First-principles data

With VASP (PBEsol), we obtain for RuGa (B2) with Ga richness of 0.8 a mean surface energy ⟨γ⟩ of 1.41 J/m², a {100} facet fraction of 89.1 %, a work function spread of 97 meV and an average surface stress τ_avg of -1.52 N/m.